Compound	Symmetry	Case	Functional	Remark	Result
Cu_6 cluster adsorbed on the α-cristobalite SiO₂(101) surface at a coverage of 4.9 single silanols/nm²	-	lowest-energy isomer identified, without surface reaction	GGA-PBEsol	the same calculation in r2SCAN+rVV10 missed its lab check; a cluster changed between flat and heaped in this method; the flat form isn't level	cluster binding energy per atom vs. separated adatoms on the surface (positive = bound) 1.79 eV; energy per atom relative to the bulk metal 1.69 eV; average energy per atom needed to remove all atoms of the cluster from the surface to vacuum as free atoms 2.39 eV; energy to split into supported clusters of 4 and 2 atoms 2.20 eV; energy to split into supported clusters of 3 and 3 atoms 3.19 eV
NiAl	Pm-3m	off-center H on Ni's site	r²SCAN	not checked against measurements	relative formation energy of H (most stable site = 0) under extreme Ni-rich conditions, at which a native defect forms at no energy cost 0.66 eV; relative formation energy of H (most stable site = 0) under extreme Al-rich conditions, at which a native defect forms at no energy cost 0.00 eV; defect formation energy relative to the lowest-energy H site, with chemical potentials halfway between their extremes 0.14 eV
clean (1̄11)-oriented monoclinic HfO₂ surface	-	F atom (bonded to C; one of 5 alike) of intact adsorbed hexafluoroacetylacetone (enol), coverage = 0.76/nm2	HSE06 ΔSCF on r²SCAN+rVV10 geometries	its lab check passed, but had no case like this; at best metastable, as a reacted form is lower	F 1s XPS peak position on a binding-energy scale zeroed at the adsorbate-free surface's vacuum level and calibrated with one measured line 693.44 eV
a-In-Ga-Zn-O (In:Ga:Zn = 1:3:6) containing an H_i defect	-	-	HISS	a learned potential made the glass; not checked against measurements	σ_sites of the minimum single-hop proton hopping barrier to another O, q = +1 0.25 eV
a-InGaO (In:Ga = 1:1)	-	In atom (with a share of the trapped electrons; neighbours O at 2.09, 2.11, 2.11 and 2.13 Å; nearest metal In at 2.83 Å; 2.08 Å from the defect) at an O vacancy holding one H (charge -1; as H on metal; the missing O was bonded to 2 In and 1 Ga; nearest metals In at 1.8 Å, In at 2.1 Å, Ga at 2.1 Å, In at 3.7 Å and Ga at 3.7 Å)	HSE06 on r²SCAN geometries	such values missed their lab check, which had only other elements; a learned potential made the glass; metals trap two of the electrons, and in HSE06 such forms are almost never as stable as charge +1	¹¹⁵In NQCC (C_Q) 235 MHz; electric-field-gradient (EFG) asymmetry η 0.58
N2H4 adsorbed on Ru(0001) precovered with 0.6 cymene per nm²	-	1.59 nm² cell, cymene: p-cymene	optB88-vdW//rev-vdW-DF2	the same calculation in rev-vdW-DF2 missed its lab check on clean surfaces	binding energy to the surface (negative if bound) -1.42 eV
reduced-density amorphous InGaZnO₄ (ρ = 5.53 g cm⁻³)	-	Ga atom (neighbours O at 1.81, 1.82 and 1.83 Å; nearest metal Ga at 2.64 Å; 2.44 Å from the defect) at an O vacancy holding one H (charge 0; as H on metal; the missing O was bonded to 1 In and 2 Ga; nearest metals Ga at 1.6 Å, In at 2.1 Å, Ga at 2.4 Å, In at 3.5 Å and Zn at 3.5 Å)	HSE06 on r²SCAN geometries	not checked against measurements; a learned potential made the glass; this method's Ga and In couplings were 30 to 70% too small in two measured radicals; the isotropic part lacks core polarization; this form is never the stable one in HSE06	isotropic ⁶⁹Ga hyperfine interaction A_iso 414 MHz; smallest-magnitude principal value of the ⁶⁹Ga hyperfine tensor 363 MHz; intermediate-magnitude principal component of the gallium-69 hyperfine interaction 368 MHz; ⁶⁹Ga hyperfine tensor eigenvalue of greatest magnitude 511 MHz
a shorted capacitor of tetragonal (P4mm) PbTiO3 (001) between SrO-ended SrRuO3(001) electrodes	-	17 cation planes thick, ending in TiO2, cubic perovskite SrRuO3 strained to fit the film, abrupt single-domain model, with Sn in place of all the outermost cations at its top interface, at the top electrode	r²SCAN+rVV10	this method missed its lab check; sensitive to spin; a band edge is near the Fermi level in r2SCAN+rVV10, so carriers may spill into the film; carriers spilled into the film in r2SCAN+rVV10, so barriers and fields reflect a pinned band edge, not the interface; includes any change in the interface's bonding	electron barrier with polarization pointing away from the electrode minus that with it pointing toward the electrode 1.22 eV; electron barrier change ΔΦn upon switching, scaled to the thick-film limit (polarization away from the electrode minus toward it) 2.52 eV; λ_eff of the electrode/film interface 0.122 Å
a-TiSi₂O₆	-	one H2 molecule, bottleneck of one cell, ring = 3 Ti + 4 Si + 7 O, d(bottleneck center–nearest atom) = 2.05 Å in the unperturbed host, guest–host d_min = 2.15 Å for H···O	rev-vdW-DF2 on r²SCAN+rVV10 geometries	not checked against measurements; a learned potential made the glass	bottleneck energy of the easiest permeation path through the glass, relative to the permeant in vacuum 0.39 eV; migration energy Em (deepest site to the peak of the lowest-barrier path across the glass) 0.52 eV
rock-salt MgO	-	niobium on the magnesium site (Nb(Mg)), neutral defect with 3 unpaired electrons, concentration 1 × 10²⁰ cm⁻³, T = 300 K, RTA	r²SCAN + T-matrix and Boltzmann transport	this method missed its lab check; leaves out scattering by the defect's spin or reorientation	50% accumulation frequency of the lattice thermal conductivity 6.1 THz; phonon mean free path Λ corresponding to a normalized cumulative thermal conductivity of 50% 25 nm
the reaction MoO2F2* + AlH3* → AlH3F* + MoO2F* on Mo(110)	-	-	optB88-vdW//rev-vdW-DF2	the same calculation in rev-vdW-DF2 missed its lab check; a much lower path may exist; DFT didn't follow the whole path; a reactant or product has no intact minimum	activation energy Ea (reference: reactants adsorbed separately) 1.24 eV
m-phase HfO₂ (P21/c), uncompensated V_O site fraction 3.12%	-	Hf₃₂O₆₂ supercell, cell shape and volume relaxed to zero stress	r²SCAN+rVV10	-	β 99.2 degrees; unit-cell volume per cation site 34.13 Å³